First-principles data

ThCoSn (space group P-62m, hexagonal) by PBEsol -> logarithmic mean energy of the phonons that couple 11.0 meV, product of λ and the phonons' mean square energy 27 meV²
Pd5B (space group P2_1/c, monoclinic) by PBEsol -> logarithmic mean energy of the phonons that couple 16.2 meV, product of λ and the phonons' mean square energy 61 meV²